| Compound | Symmetry | Case | Functional | Remark | Lowest-energy charge state throughout the bandgap [e] |
|---|---|---|---|---|---|
| monoclinic Ga2O3 | - | Sn-for-Ga substitution paired with a Zr-for-Ga substitution | HSE06 hybrid DFT | shallow levels aren't counted | 2 |
| zinc-blende SZn | F-43m, #216 | Cl-for-S substitution | HSE06 hybrid DFT | shallow levels aren't counted | 1 |
| GaInO4Zn | P2/m, #10 | Hf-for-In substitution paired with a Si-for-Ga substitution, chemically ordered alloy | HSE06 hybrid DFT | shallow levels aren't counted | 2 |
| bixbyite In2O3 | Ia-3 | Ga on In's site next to W on In's site | HSE06 hybrid DFT | shallow levels aren't counted | 3 |
| Si-I | - | substitutional Ge paired with interstitial Na | HSE06 hybrid DFT | shallow levels aren't counted | 1 |
| zinc-blende InP | - | N-for-P substitution paired with a Si-for-In substitution | HSE06 hybrid DFT | shallow levels aren't counted | 1 |
| 2H-Se2W | - | Mo-for-W substitution paired with an O-for-Se substitution | HSE06 hybrid DFT | shallow levels aren't counted | 0 |
| 3C-CSi | F-43m, #216 | Ge-for-Si substitution | HSE06 hybrid DFT | shallow levels aren't counted | 0 |
| wurtzite GaN | P63mc | In on Ga's site next to interstitial Li | HSE06 hybrid DFT | shallow levels aren't counted | 1 |
| zinc-blende GaAs | F-43m | Zn on Ga's site next to interstitial H | HSE06 hybrid DFT | shallow levels aren't counted | 0 |
| zinc-blende GeSi | - | Ga-for-Si substitution paired with interstitial O, chemically ordered alloy | HSE06 hybrid DFT | shallow levels aren't counted | -1 |
| diamond-cubic Ge | Fd-3m | As on Ge's site next to interstitial H | HSE06 hybrid DFT | shallow levels aren't counted | 0 |